Simulation summary

spinel CdCr2O4, aluminum incorporated on the cadmium sublattice (Al_Cd), substitution level 1/4 by DFT-PBEsol (remark: doubtful: the moment doesn't fit the electron count, so bands are partly filled on this k-mesh) → net spin magnetic moment per cell 23.81 μ_B, largest atomic spin magnetic moment 2.823 μ_B
Lu2TaNbO8 [P2, no. 3], neutral lutetium-site vacancy (V_Lu) (site 1 of 2), calculated in a cell of 24 atoms by DFT (r2SCAN) → net spin magnetic moment per cell 3.001 μ_B, largest atomic spin magnetic moment 0.494 μ_B
YSi2NbO8 [I-4], N substituting for O (site 1 of 2), 1 in 16 by DFT-PBEsol → net spin magnetic moment per cell 1 μ_B
RbTlO [P4/nmm, no. 129], nitrogen incorporated on the oxygen sublattice (N_O), substitution level 1/8 by rSCAN (remark: doubtful) → net spin magnetic moment per cell 1 μ_B
Hg2SiO4 [Fddd, no. 70], neutral mercury-site vacancy (V_Hg), calculated in a cell of 28 atoms by DFT (LDA) (remark: doubtful: the moment doesn't fit the electron count, so bands are partly filled on this k-mesh) → net spin magnetic moment per cell 1.679 μ_B, largest atomic spin magnetic moment 0.238 μ_B
TiSiC2 [P3m1], N substituting for C (site 2 of 6), 1 in 18 by DFT-PBEsol → net spin magnetic moment per cell 0.993 μ_B, largest atomic spin magnetic moment 0.092 μ_B
Zn3P2S8 [P-4n2, no. 118], gallium incorporated on the zinc sublattice (Ga_Zn) (site 2 of 2), substitution level 1/6 by hybrid DFT (HSE06) (remark: doubtful) → net spin magnetic moment per cell 0.500 μ_B, largest atomic spin magnetic moment 0.166 μ_B
CuAlCr4S8 [I-4m2, no. 119], neutral chromium-site vacancy (V_Cr), calculated in a cell of 28 atoms by DFT (r2SCAN) → net spin magnetic moment per cell 18 μ_B, largest atomic spin magnetic moment 2.742 μ_B
GaAlPAs [Pmm2, no. 25], neutral gallium on the arsenic site (Ga_As), calculated in a cell of 32 atoms by DFT-PBEsol (remark: doubtful) → net spin magnetic moment per cell 0.220 μ_B, largest atomic spin magnetic moment 0.042 μ_B
chalcopyrite MgSiN2 [I-42d, no. 122], aluminum incorporated on the silicon sublattice (Al_Si), 12.5% Al-doped by DFT-PBEsol (remark: doubtful: the moment doesn't fit the electron count, so bands are partly filled on this k-mesh) → net spin magnetic moment per cell 0.704 μ_B, largest atomic spin magnetic moment 0.056 μ_B
HfTiO4 [Pmn21], neutral Hf vacancy, 24-atom cell by DFT-PBEsol → net spin magnetic moment per cell 4 μ_B, largest atomic spin magnetic moment 0.601 μ_B
HfZrO4 [P-4m2, no. 115], bismuth incorporated on the zirconium sublattice (Bi_Zr), substitution level 1/4 by RPBE → net spin magnetic moment per cell 1 μ_B, largest atomic spin magnetic moment 0.152 μ_B